First-principles data

[Boltzmann equation in PET-MAD, on a structure that the potential relaxed and DFT didn't] ZnGa2GeN4 (Pmn21), temperature: 300: mean lattice thermal conductivity at 300 K by the Boltzmann equation in a learned potential = 92.45 W/(m K), lattice thermal conductivity in its best direction at 300 K by the Boltzmann equation in a learned potential = 97.69 W/(m K), lattice thermal conductivity in its worst direction at 300 K by the Boltzmann equation in a learned potential = 87.34 W/(m K), ratio of the best direction's lattice thermal conductivity to the worst's at 300 K by the Boltzmann equation in a learned potential = 1.12, mean lattice thermal conductivity with one isotope of each element at 300 K by the Boltzmann equation in a learned potential = 101.56 W/(m K), mean width of the phonons, as a share of their frequency, at 300 K by the Boltzmann equation in a learned potential = 0.45 %